Computed values

HISS predicts that Cl on O's site in amorphous InGaZnO4 of low density (5.24 g/cm³) (at an O site originally bonded to Ga at 1.82 Å, In at 2.15 Å, In at 2.19 Å) (remark: a learned potential made the glass; not checked against measurements; one site in one model; includes a lasting rearrangement of the glass) has a transition level below conduction band (+1/-1) of -0.29 eV.
r2SCAN meta-GGA gives an O atom (bonded to 2 In and 2 Zn at 2.04 to 2.26 Å) in a-InZnO (In:Zn = 1:2) (no defects, quench #2) (remark: such values missed their lab check; a learned potential made the glass) a quadrupole coupling C_Q of ¹⁷O of -2.20 MHz and a field-gradient asymmetry η of 0.76.
ωB97M(2)//PBE0-D3(BJ) predicts that the gas-phase reaction ZnCl(OMe) → ZnHCl + HCHO (remark: not checked against measurements) has a reaction enthalpy at 298 K of 99.6 kJ/mol.
rev-vdW-DF2 gives an ordered monolayer of the amine C18H39N (R-NH2 → RNH2*, R = octadecyl) on adsorbate-free TiN(100) (molecules packed at 3.2 per nm², 2 to a cell) a number of gauche bonds in the tails of 0 per cell, a mean number of bonds to the surface of 1 per molecule and a mean bond length from the molecule's N to the surface's Ti of 2.31 Å.